Simulation summary

compound & symmetry & system & theory & result \\
\hline
NbMoS$_4$ & P-6m2, No. 187 & substitutional vanadium impurity at the niobium site, 1 out of 4 & DFT (PBEsol) & density of states within about 0.4 eV of the Fermi level 0.374 states/eV per atom; net spin moment of the cell 0.000 μB; largest spin moment on one atom 0.000 μB \\
C15 YAl$_2$ & - & neutral missing aluminum atom (V$_{Al}$), 24-atom supercell & r2SCAN meta-GGA & density of states within about 0.4 eV of the Fermi level 0.559 states/eV per atom \\